First-principles data

In experiments on InS (Pnnm), the formation enthalpy is -138.1 kJ/mol (298.15 K). r²SCAN predicts that tetragonal indium monosulfide [No. 139] has an energy of formation of -0.66 eV per atom.

r²SCAN+rVV10 predicts that Fr2Ag2ZrSe4 [C222] (at 300 K) has a cubic forces at classical thermal displacements percent of harmonic of 21, a four phonon percent of heat carrying phonons scattering of 17 and a tunnelling percent of conductivity of 9.